Simulation summary

rev-vdW-DF2 predicts that CH3C(CH)OH adsorbed on Ru(10-11) has a closest C(ads)–Ru(surf) contact of 2.05 Å, a closest O(ads)–Ru(surf) contact of 2.23 Å, a maximum C–H bond distance in the adsorbate of 1.13 Å, a longest C-C bond length in the adsorbate of 1.50 Å, an intra-adsorbate C–O bond length of 1.46 Å and an intra-adsorbate O–H bond length of 0.99 Å.